ωB97M-V//r²SCAN+rVV10 run on amorphous Si3N4 with 4.3 NH2 and 4.3 NH per nm², reaction N-H* + RuCp2 → N-Ru(C5H5)* + CpH (RuCp2 = bis(cyclopentadienyl)ruthenium), 1.16 nm² cell (remark: r2SCAN+rVV10 missed its lab check on barriers; its edge-sharing tetrahedra may be unusually reactive; one patch of a glass that a learned potential made; the slab has a lower form) finished: transition-state energy relative to the adsorbed state = 3.02 eV, apparent activation energy relative to the separated reactants = 2.13 eV
rev-vdW-DF2//r²SCAN+rVV10 run on AlN(10-10) with each surface Al terminated by one F and each surface N by one H, etch step *AlF + *NH + HF(g) + H2O(g) → *AlF-F + *NH-H + H2O(g) (HF splitting its H-F bond over AlF and NH, with H2O as the proton's relay), 0.93 nm² slab model (remark: not checked against measurements) finished: ΔE‡ relative to the adsorbed reactants = 1.47 eV, ETS (relative to separated reactants) = 0.36 eV, reverse barrier from an intermediate = 0.26 eV, maximum energy increase from any state to any later state along the reaction path, counting desorption = 2.10 eV
HSE06-D3(BJ)//r²SCAN+rVV10 run on α-cristobalite SiO₂(101) with 4.9 single Si-OH groups per nm², reaction O-SiH3* + NH3 → O-SiH2(NH2)* + H2 (co-reactant's ligand exchange; following O-H* + SiH3(NiPr2) → O-SiH3* + HNiPr2; the grafted Si is bonded to one O of the surface), lateral cell area of 1.63 nm² (remark: r2SCAN+rVV10 missed its lab check on barriers; a higher saddle may lie on the way) finished: forward reaction barrier from the adsorbed state = 1.27 eV, TS energy vs. separated reactants = 0.56 eV, reverse activation energy from the adsorbed products = 1.47 eV
rev-vdW-DF2//r²SCAN+rVV10 run on bare Mo(110), reaction Hf(OtBu)4 → Hf(OtBu)3* + OtBu* (Hf(OtBu)4 = tetrakis(tert-butoxo)hafnium), 1.54 nm² cell (remark: r2SCAN+rVV10 missed its lab check on barriers) finished: transition-state energy relative to the adsorbed state = 0.39 eV, apparent activation energy relative to the separated reactants = -2.21 eV
rev-vdW-DF2//r²SCAN+rVV10 run on bilayer-stepped 4H-SiC(0001), otherwise H-saturated, reaction SiCl3CH3(g) → SiCl2CH3* + Cl* (dissociative adsorption; SiCl2CH3 goes to the C atom and Cl to the Si atom) at an atom of a step's edge and a top atom bonded to it (bare C and bare Si), lateral cell area of 2.62 nm² (remark: r2SCAN+rVV10 missed its lab check on barriers) finished: forward reaction barrier from the adsorbed state = 0.34 eV, TS energy vs. separated reactants = -0.34 eV, barrier for the reverse reaction = 1.53 eV, ΔE‡_overall, largest rise from any state to a subsequent one = 0.34 eV
RPBE//r²SCAN+rVV10 run on Si(100)-(2×1):Cl with one Cl on each dimer atom, etch step H(g) → H (on its neighbour Si), with the surface's Si-Si parted (the first reaction of H• near the Si-Si back bond of (*Si)2(*SiCl)SiCl), A = 1.18 nm² per surface cell (remark: r2SCAN+rVV10 missed its lab check on barriers; a lower path may exist; another bond may react more easily; semilocal DFT tends to lower or remove radicals' barriers; the saddle may be that of another motion) finished: intrinsic barrier from the adsorbed state = 0.11 eV, ETS relative to the separated reactants = 0.19 eV, reverse activation barrier, Ea,rev = 0.98 eV, max_(i<j) (Ej − Ei) along the reaction path = 0.19 eV
HSE06-D3(BJ)//r²SCAN+rVV10 run on Si₀.₂₅Ge₀.₇₅(001) 2×1 surface with spectator H adatoms away from the reaction site, its in-plane lattice fixed to that of Si (−3.0% strain), reaction SiHCl3(g) → SiHCl2* + Cl* (dissociative adsorption) at the two atoms of one dimer (bare Si and bare Si), lateral cell area of 2.36 nm² (remark: r2SCAN+rVV10 missed its lab check on barriers; a barrierless path may exist; one random arrangement of the alloy) finished: forward reaction barrier from the adsorbed state = 0.22 eV, TS energy vs. separated reactants = -0.38 eV, barrier for the reverse reaction = 2.27 eV, ΔE‡_overall, largest rise from any state to a subsequent one = 0.22 eV
rev-vdW-DF2//r²SCAN+rVV10 run on amorphous Al2O3 with 7.2 OH per nm², reaction SiCl4 → SiCl3* + Cl*, 1.11 nm² cell (remark: r2SCAN+rVV10 missed its lab check on barriers; a higher saddle may lie on the way; includes a surface proton's move; one patch of a glass that a learned potential made; other bonds change too; the slab has a lower form) finished: transition-state energy relative to the adsorbed state = 0.22 eV
r²SCAN+rVV10 run on 2×1-reconstructed Si₀.₅Ge₀.₅(100) surface, one H per dimer atom, etch step (*Ge)2GeH2 + H(g) → (*Ge)GeH3 + *Ge• (H• breaking the Ge-Ge back bond; once the site has reacted with 1 H2), A = 1.22 nm² per surface cell (remark: this method missed its lab check on barriers; no saddle was found; one random arrangement of the alloy; semilocal DFT tends to lower or remove radicals' barriers) finished: barrier height measured from the initial state of the reaction path = 0.00 eV
r²SCAN+rVV10 run on hydroxylated monoclinic ZrO2(-111), with 4.5 bridging OH per nm², reaction HfCl4 → HfCl3* + Cl*, 1.33 nm² cell (remark: this method missed its lab check on barriers; an unconfirmed saddle; includes a rearrangement of the surface; the saddle may be that of another motion) finished: transition-state energy relative to the adsorbed state = 1.35 eV
r²SCAN+rVV10 run on F-covered amorphous HfO₂ (6.7 F atoms/nm²), ligand transfer F* + HCOOH → HCOO* + HF, which hands HCOO to a top Hf atom (originally bonded to 5 F and 1 O), A = 1.19 nm² per surface cell (remark: this method missed its lab check on barriers; a lower path may exist; one patch of a glass that a learned potential made; the barrier may be largely the molecule's release from another site; the surface is metastable, as it has a lower form) finished: intrinsic barrier from the adsorbed state = 1.13 eV, ETS relative to the separated reactants = -0.36 eV, reverse activation energy from the adsorbed products = 0.45 eV, highest overall barrier between any state and a later state, with the desorption step counted = 1.41 eV
ωB97M-V//r²SCAN+rVV10 run on clean InAs (110) facet, reaction Be (adatom) + In (top layer) → Be (top layer) + In (adatom) (an adatom's exchange into the top layer), lateral cell area of 1.57 nm² (remark: not checked against measurements) finished: activation barrier = 0.48 eV, barrier for the reverse reaction = 1.71 eV
optB88-vdW//r²SCAN+rVV10 run on clean TiN(100), reaction [C5H7O2]* + Hf(NMe2)4 → NMe2* + [C5H7O2]Hf(NMe2)3* (Hf(NMe2)4 = tetrakis(dimethylamido)hafnium) at a full inhibitor layer of acetylacetone (enol) (bound by Hacac → C5H7O2* + ½ H2; 3.4 per nm²), slab cell with a surface area of 1.78 nm² (remark: not checked against measurements; from a constrained structure, not a true saddle; its electronic state is in doubt) finished: transition-state energy relative to the adsorbed state = 3.78 eV
HSE06-D3(BJ)//r²SCAN+rVV10 run on a-InGaZnO₄ surface, OH coverage 6.9 nm⁻², reaction O-Si(SiCl3)Cl2* + H2O → O-Si(SiCl3)Cl(OH)* + HCl (co-reactant's ligand exchange; following O-H* + Si2Cl6 → O-Si(SiCl3)Cl2* + HCl; the grafted Si is bonded to one O of the surface; SiCl3 = trichlorosilyl), lateral cell area of 1.16 nm² (remark: r2SCAN+rVV10 missed its lab check on barriers; one patch of a glass that a learned potential made) finished: activation barrier relative to an intermediate = 0.86 eV, TS energy vs. separated reactants = -0.01 eV, reverse barrier from an intermediate = 0.66 eV, energetic span δE, max(Ej − Ei) with state j after state i, desorption included = 0.86 eV
RPBE//r²SCAN+rVV10 run on H-covered Ge(111), reaction GeH3(g) + H* → GeH4(g) (abstraction by a radical) at a surface Ge atom, 1.25 nm² cell (remark: r2SCAN+rVV10 missed its lab check on barriers) finished: forward reaction barrier from the adsorbed state = 0.13 eV, TS energy vs. separated reactants = 0.24 eV, reverse activation energy from the adsorbed products = 0.81 eV, energetic span δE, max(Ej − Ei) with state j after state i, desorption included = 0.24 eV
rev-vdW-DF2//r²SCAN+rVV10 run on Ru(0001) with 6.0 Cl per nm² on its terrace, etch step *RuO3 + *Cl → RuO3Cl(g) (the Ru is an adatom, and takes Cl from the terrace), 1.01 nm² cell (remark: not checked against measurements; a higher saddle may lie on the way; the saddle may be that of another motion) finished: activation barrier = 0.85 eV